| crystal | symmetry | system | method | electron affinity [eV] |
|---|---|---|---|---|
| CdSb2(100) surface | No. 33 | 5.7 Å film | r²SCAN | 3.45 |